Computed values

crystal	case	functional	distance from Pt to N (the 3rd nearest N among the neighbors of Pt and of its starting site) [Å]	stretching force constant between Pt and N (the 3rd nearest N among the neighbors of Pt and of its starting site) [eV/Å²]	distance from Pt to Si (the 2nd nearest Si among the neighbors of Pt and of its starting site) [Å]	stretching force constant between Pt and Si (the 2nd nearest Si among the neighbors of Pt and of its starting site) [eV/Å²]	distance from Pt to N (the 4th nearest N among the neighbors of Pt and of its starting site) [Å]	stretching force constant between Pt and N (the 4th nearest N among the neighbors of Pt and of its starting site) [eV/Å²]
β-Si₃N₄	platinum incorporated on the silicon sublattice, q = -4, with off-site relaxation of the platinum atom	HSE06 hybrid DFT	2.28	4.0	2.41	4.4	2.49	0.4